First-principles data

r²SCAN+rVV10 predicts that AgInSbSe4 [Imma] has an interband ε2 (0.5 eV) of 0.66, an interband ε2 (0.75 eV) of 2.3, an interband ε2 (1 eV) of 2.1, an interband ε2 (1.25 eV) of 1.6, an interband ε2 (1.5 eV) of 2.4 and an interband ε2 (2 eV) of 3.5. DFT (r2SCAN) predicts that Ni2CuIn [I4/mmm] has an interband ε2 (3 eV) of 10 and an interband ε2 (5 eV) of 8.7.